Simulation summary

crystal & case & theory & remark & dTS(Hf–Cl), reacting atoms [Å] & dTS(Hf–W), reacting atoms [Å] & dTS(Cl–W), reacting atoms [Å] \\
\hline
clean W(110) & reaction HfCl4 → HfCl3* + Cl* at a full inhibitor layer of 1-hexene (bound by BuCHCH2 → C6H11* + ½ H2; 3.4 per nm²), less one molecule per cell,, slab cell with a surface area of 1.48 nm² & r²SCAN+rVV10 & the inhibitors move aside, over an unknown barrier & 2.71 & 3.09 & 2.50 \\